Computed values

r²SCAN on HSE06 geometries predicts that the (Ca<sub>Al</sub> + Ti<sub>Al</sub>) complex in wurtzite aluminium nitride (charge -1, spin 1/2, about Cs symmetry, nucleus: Ca with 5 N at 2.18 to 2.93 Å, part of the defect, 3.11 Å from the atom with the most spin) has a C<sub>Q</sub>(⁴³Ca) of -2.02 MHz and a net unpaired spin inside the atomic Voronoi polyhedron of 0.004 electrons.
DD-PBE0 on HSE06 geometries predicts that the (Ca<sub>Hf</sub> + Nb<sub>Hf</sub>) complex in monoclinic hafnium(IV) oxide (charge 0, spin 1/2, about C1 symmetry, nucleus: Ca with 7 O at 2.21 to 2.40 Å, part of the defect, 2.27 Å from the atom with the most spin) (remark: this charge is never the stable one) has a C<sub>Q</sub>(⁴³Ca) of -1.74 MHz and a net unpaired spin inside the atomic Voronoi polyhedron of 0.000 electrons.
PBEsol on HSE06 geometries predicts that the (Ca<sub>Ga</sub> + In<sub>Ga</sub>) complex in wurtzite gallium mononitride [P6<sub>3</sub>mc] (charge 0, spin 1/2, about C1 symmetry, nucleus: Ca with 4 N at 2.20 to 2.26 Å, part of the defect, 2.26 Å from the atom with the most spin) has a C<sub>Q</sub>(⁴³Ca) of -1.70 MHz and a net unpaired spin inside the atomic Voronoi polyhedron of 0.031 electrons.